First-principles data

tetragonal γ-lithium aluminate, (001)-oriented surface, 9.4 Å thick by HSE06@PBE → conduction band minimum below the vacuum level 2.20 eV
VNbTaN3 (space group P3), neutral vanadium vacancy (Vac_V), supercell size: 36 atoms, reference: pure elements by DFT-PBEsol → formation energy E_f 4.57 eV
Pb3SSeTe (space group I4mm) by DFT-PBEsol → unit-cell parameter a 4.363 Å, c-axis lattice parameter 18.54 Å, ρ 8.094 g/cm^3, average nearest-neighbor distance 2.944 Å, shortest nearest-neighbor distance 2.862 Å
ReNCl4 (rhenium nitride tetrachloride) (space group I4), molybdenum-for-rhenium substitution (MoRe), 1/4 substitution by rev-vdW-DF2 → unit-cell parameter a 8.173 Å, c-axis lattice parameter 4.001 Å, mean nearest-neighbor distance d_NN of the dopant site 1.708 Å, relative change in volume per atom -0.611 %
Zn2PBr (space group R3m), neutral bromine vacancy (VBr), supercell size: 28 atoms, reference: pure elements by DFT-PBEsol → formation energy E_f 2.63 eV
B2 CoHf (space group Pm-3m), (110)-oriented surface, 13.2 Å thick by DFT-PBE (remark: not the ground state; doubtful: it includes the strain energy of another functional's geometry) → surface energy per unit area 1.78 J/m^2
anatase-type tin dioxide (space group I4_1/amd), (100)-oriented surface, 8.0 Å thick by SevenNet-0+D3(BJ) (machine-learned potential) → surface energy per unit area 1.08 J/m^2
NiPtCo (space group Imm2), (010)-oriented surface, 5.4 Å thick by PET-OMat-S (machine-learned potential) → surface energy per unit area 2.28 J/m^2
RbK2AgCr2O8 (space group P-3m1) by DFT-PBE → calculated bandgap energy 2.30 eV
SrH2 (strontium hydride) (space group Fm-3m), (111)-oriented surface, 10.2 Å thick by DFT-PBE → surface energy per unit area 0.30 J/m^2
lautite (CuAsS) (space group Pnma), (010) surface, 7.5 Å film by optB86b-vdW → mean density of states in a window of roughly ±0.2 eV centred on E_F 0.295 states/eV per atom
Be2GaTi3 (space group P-3m1), (10-10) surface, 11.0 Å film by DFT-PBEsol → average nearest-neighbor distance 2.467 Å, film thickness measured between the outermost atomic centers 9.815 Å, shortest nearest-neighbor distance 2.379 Å